Calculated properties

BaO12Sr3Ti4 (P4/mmm), substitutional K impurity at the Sr site (site 1 of 2), 1 in 6 by HSE06 -> substitution energy E_sub 5.5 eV
As4In7P3 (R3m), neutral missing P atom (site 1 of 3), 42-atom cell, from the pure elements by r²SCAN (remark: doubtful) -> formation enthalpy 2.8 eV